Task: estimate the PBEsol on r2SCAN+rVV10 geometries result for a Pca2_1 ZrO₂ (001) slab in vacuum (6 cation layers) (polar axis c, 1×2 cell, with 2 × (OH⁻ added on the positive face and H⁺ added on the negative face), doped with 2 Gd for Zr and 1 O vacancy per 53 Å² cell, dopants in the middle layers) (remark: not checked against measurements; the doped film is only metastable; includes a rearrangement of a face).
Answer: doping reaction energy (reactant: bixbyite Gd₂O₃, by-product: monoclinic ZrO₂) -0.153 eV per Gd